At the r2SCAN level, SrLa<sub>2</sub>Fe<sub>6</sub>Si<sub>6</sub> (space group I4/mmm) shows an atomic volume of 17.3 Å3/atom.
At the r2SCAN level, Tc2FeCo (space group F-43m) (no spin) shows an atomic volume of 12.3 Å3/atom.
At the r2SCAN level, In<sub>3</sub>AsS<sub>3</sub> (space group R3m) shows an atomic volume of 26.7 Å3/atom.
According to r2SCAN, Sc2HfN3 (space group C2/m) has an atomic volume of 11.4 Å3/atom.
According to r2SCAN, Nb<sub>7</sub>Mo (space group P-6m2) has an atomic volume of 18.2 Å3/atom.
According to r2SCAN+rVV10, Ag<sub>2</sub>MgSiSe<sub>4</sub> (space group I-4) has an atomic volume of 24.8 Å3/atom.
According to r2SCAN+rVV10, Zn<sub>2</sub>SiTe<sub>4</sub> (space group I-42m) has an atomic volume of 29.8 Å3/atom.
According to r2SCAN, CeAgSn (space group P6<sub>3</sub>mc) has an atomic volume of 25.9 Å3/atom.